First-principles data

[DFT (PBEsol)] CrRh3 (Pm-3m), (311) surface, 4.5 Å film: mean distance to the closest neighbouring atom = 2.258 Å, film thickness (nucleus to nucleus) = 2.750 Å, minimum nearest-neighbour distance = 2.154 Å